Computed values

[r2SCAN meta-GGA] non-crystalline In–Ga–Zn oxide with [In]:[Ga]:[Zn] = 1:4:1, O atom (bonded to 2 In and 2 Ga; 2.81 Å from the defect) at an O vacancy holding one H (charge -1; as H on metal; the missing O was bonded to 1 In, 2 Ga and 1 Zn; nearest metals Zn at 2.1 Å, In at 2.2 Å, Ga at 2.2 Å, Ga at 2.8 Å and Zn at 3.1 Å) (remark: not checked against measurements; a learned potential made the glass; it may ionize in a larger cell; metals trap two of the electrons, and in HSE06 such forms are almost never as stable as charge +1; without the cell's charged background, about 0.2 eV higher per unit of positive charge; with the core hole its sign may differ): initial-state O 1s core-level shift (CLS) from the mean O binding energy in the defect-free film = -0.38 eV, initial-state oxygen 1s core-electron binding energy minus that of the same atom without the defect = -0.23 eV
[r²SCAN+rVV10] w-Al0.67Sc0.33N(0001) parallel-plate capacitor (VN(001) plates, shorted, V = 0), VN in the rock-salt structure constrained to the film's in-plane cell, ordered alloy 8 cationic layers thick with minority cations along zigzag chains, one domain, sharp interfaces, polarization directed away from the electrode next to the first layer (remark: not checked against measurements): LDOS at EF (cation plane 7) = 0.0049 per eV per cation, LDOS at EF (cation plane 8) = 0.027 per eV per cation
[r²SCAN molecular dynamics] fluorinated monoclinic HfO2(-111) at a coverage of 18.3 F nm⁻², recoil ejection of HfF from the surface, outward-normal kick to the whole HfF group incl. shared ligands, 4 Hf-O, 3 Hf-F and 1 F-Hf bonds to the surface, Hf 2.72 Å below the highest atom, 1.31 nm² cell, 0 K (remark: not checked against measurements; may be off, as the trajectory didn't conserve energy well; it probably has to squeeze past another atom; the threshold for a recoil of one of its atoms alone could be quite different): ejection threshold energy, Hf leaving as HfF2O = 21.7 eV
[HISS] α-quartz silica [P3_221], defect pair of the O vacancy and the O vacancy (V_O–V_O), μ_tot(q = 0) = 0 μB, μ_tot(q = -1) = 1 μB, q = 0 in a metastable atomic configuration: offset ΔQ of the potential energy curve minima for charge states 0 and -1 = 3.93 amu^½ Å, max. atomic displacement, 0/-1 = 0.37 Å
[HISS + one-dimensional multiphonon theory with HSE06 coupling] aluminum arsenide, Al vacancy (V_Al), M_tot = 1 μ_B at q = -2, M_tot = 0 μ_B at q = -3 (remark: such values missed their lab check badly, and real capture can be far faster): direct MPE electron capture cross section at 300 K (initial charge -2) = 1.2e-20 cm²
[HSE06 hybrid DFT] zircon-type ZrSiO4, defect pair of a F-for-O substitution and an Al-for-Si substitution (F_O–Al_Si), charge -1, spin 1/2, about Cs symmetry, nucleus: Al with 3 O at 1.70 to 1.71 Å and 1 F at 1.74 Å, part of the defect, 3.86 Å from the atom with the most spin (remark: the isotropic part lacks core polarization): aluminum-27 A-tensor principal value closest to zero = -0.15 MHz, aluminum-27 A-tensor principal value ranked second by magnitude = -0.48 MHz, ²⁷Al principal hyperfine constant Aii (largest in magnitude) = 0.50 MHz
[rev-vdW-DF2] Rh(CH2CHCH2)(a) → Rh(a) + CH2CHCH2(a) on the (100) face of rhodium (remark: this method puts whole depositions too far uphill): ΔE_rxn (species adsorbed separately) = -0.09 eV
[PBE0-D3(BJ)/SMD//B3LYP-D4] aqueous oxidation of the Si-As bond of SiH2(OH)-AsH2 (a cluster model of arsenic-doped silicon) by H2SO5, 3 extra waters included explicitly, relative to the preassociated etchant at 1 M, multistep oxidation path (remark: this method missed its lab check; B3LYP-D4 and ωB97M-V disagree, so the saddle may be misplaced): Gibbs free energy barrier at 25 °C (largest rise from the reactants or any preceding minimum) = 63.3 kJ mol⁻¹, log10 of the reaction rate per bond in 1/s from the Eyring equation at 25 °C with the preassociated etchant complex at 1 M = 1.7
[r²SCAN+rVV10] individual Au adatom at the Al(111) B-step with triangular microfacets (remark: this method missed its lab check on metal adatoms): step-foot adsorption energy, E_ads = E(slab+atom) − E(slab) − E(atom) = -4.476 eV
[r2SCAN meta-GGA] indium(III) oxide [Ia-3], bixbyite (Ia-3), shear system (011)[1-11] with the other five stress components relaxed (remark: this method missed its lab check; earlier instabilities weren't tested): τ_ideal (true shear stress, first peak) = 12.6 GPa
[r²SCAN-D4/SMD//B3LYP-D4] cleavage of the Si–N bond by aqueous OH⁻ in the Si(OH)3-N(CH3)SiH3 cluster model of SiCN, associative attack at 1 molar etchant, with 3 more water molecules included explicitly (remark: this method missed its lab check): G_rel of the product complex (25 °C, reference: infinitely separated reactants) = -53.6 kJ mol⁻¹
[r²SCAN+rVV10] a single P adatom on Zr(0001) (remark: this method missed its lab check on barriers; the slab's magnetism may be an artefact): lowest-barrier direction's hop activation energy = 0.175 eV
[ωB97M-V/SMD//B3LYP-D4] the aqueous cleavage of the Si-O bond of Si(OH)3-OSi(OSiH3)3 (a cluster model of SiO2) by HF with H3O⁺, 3 further explicit waters, etchant at 1 mol/L, its parts already together, associative path (remark: this method missed its lab check): electronic energy of the pre-reaction complex with respect to the separated reactants = -42.7 kJ mol⁻¹, Eel(TS1) − Eel(separated reactants) for Si–F bond formation with H transfer = -24.3 kJ mol⁻¹, electronic energy of the first intermediate (adduct) relative to the separated reactants = -58.1 kJ mol⁻¹, electronic energy of TS2 (H transfer) relative to the separated reactants = -49.4 kJ mol⁻¹, electronic energy of the addition intermediate Int2 relative to the separated-reactant asymptote = -52.5 kJ mol⁻¹, electronic energy change from the separated reactants to transition state 3 (Si-O bond dissociation) = -45.2 kJ mol⁻¹
[r²SCAN+rVV10] antipolar orthorhombic (Pbca) HfO2 with Sc on 6.25% of the cation sites and W on 3.12% of the cation sites, stress-free, one quasi-random Hf29Sc2WO64 cell: crystal volume per cation-sublattice site = 32.73 Å^3
[r²SCAN ΔSCF on r²SCAN+rVV10 geometries] GaAs(110) slab with each top Ga terminated by a single OH and each top As by a single H, C atom (in C2H6Al; bonded to 3 H and Al; one of 2 alike) of the adsorbed product of the step O-H* + AlMe3 → O-AlMe2* + CH4, at a coverage of 0.74/nm² (remark: not checked against measurements; the surface is metastable, as it has a lower form; the product may have lower forms): C 1s core-level shift with respect to C bound to 3 H and Al in gaseous TMA = -1.94 eV, ΔBE_initial(C 1s) vs. C bonded to 3 H and Al in AlMe3(g) = -0.65 eV, final-state effect on the carbon 1s binding-energy shift relative to carbon bonded to 3 H and Al in gas-phase TMA = -1.29 eV
[DFT (PBEsol)] polar orthorhombic (Pca21) HfO2 with S on 1.56% of the anion sites, stress-free, Hf32O63S cell, uniform polarization reversal with the polar and spacer layers swapping roles (remark: the same calculation in r2SCAN+rVV10 missed its lab check; real films switch at far lower fields): intrinsic coercive field for forward switching, from the steepest slope of the energy path = 13.8 MV/cm, intrinsic coercive field from max. dE/dP along the path, backward switching = 13.0 MV/cm
[r2SCAN meta-GGA] α-Ga2O3 (R-3c) with H on 2.08% of the O sites (1.3×10²¹ cm⁻³), periodic array of neutral dopants, at the undoped r2SCAN lattice, no spin-orbit coupling (remark: the same calculation in HSE06 missed its lab check): electron optical mass parallel to c for the rigid-band host at equal carrier concentration = 0.454 m_e, Drude effective mass transverse to the c axis of the dopant-free host with the same number of electrons in rigid bands = 0.431 m_e
[r²SCAN+rVV10//rev-vdW-DF2] additional adsorbed Cl atom on PtSi(011) (setting b < a < c) with Si termination and a precoverage of 6.3 Cl per nm², A = 1.58 nm² (remark: the same calculation in rev-vdW-DF2 missed its lab check on clean surfaces; the layer rearranges into a higher form than its reference, and a lower one may exist): adsorption energy ΔE_ads (exothermic negative) = -2.43 eV, adsorption energy difference from the bare surface (positive if weaker) = 1.58 eV
[PBEsol on HSE06 geometries] silicon, defect pair of Cr at an interstitial site and substitutional Ga (Cr_i–Ga_Si), charge 0, spin 5/2, about C3v symmetry, nucleus: Si with 4 Si at 2.36 Å, 4.53 Å from the atom with the most spin, mean of 3 alike: atomic spin population (Voronoi partitioning) = 0.011 electrons
[HSE06-D3(BJ)//r²SCAN+rVV10] bulk LiF [Fm-3m], etch reaction LiF(s) + 2 N2H4(g) → LiF(N2H4)2(g) (remark: only r2SCAN+rVV10 has a lab check's verdict): overall reaction energy per removed atom = 1.19 eV
[r²SCAN ΔSCF on r²SCAN+rVV10 geometries] wurtzite ZnO(10-10) fluorinated to 11.9 F/nm², Al atom (in C2H6Al; bonded to 2 C, and to F and O of the surface) of reacted AlMe2Cl (split into C2H6Al (on F, O and Zn) and Cl (on Zn)), at a coverage of 0.75/nm² (remark: its lab check passed, but had no case like this; the surface is metastable, as it has a lower form; its calibration, in a metal, may not carry over; other products may be lower): EB(Al 2p3/2) (adsorbate-free surface E_vac = 0, calibrated to one experimental line) = 80.01 eV
[RPBE//r²SCAN+rVV10] LaF3 bulk phase [P-3c1], etch reaction LaF3(s) + PEt3(g) → LaF3(PEt3)(g) (remark: only r2SCAN+rVV10 has a lab check's verdict): overall reaction energy per removed atom = 1.68 eV
[rev-vdW-DF2] 8-layer stack of H-MoTe2 in AbA BcB CaC AbA BcB CaC AbA BcB stacking, anion positions in capital letters, lowest atomic plane first (remark: not checked against measurements; sensitive to the choice of valence shells): interlayer E_bind (per interface) = 22.88 meV/Å²
[G₀W₀@r²SCAN + r²SCAN relaxation energies] Si2CN4 [Aea2], Pd on Si's site (remark: less sure for a partly filled d or f shell; the host's gap may be too narrow; a doubtful quasiparticle; not converged with the cell's size; not checked against measurements): donor level (+/0) above Ev = 1.18 eV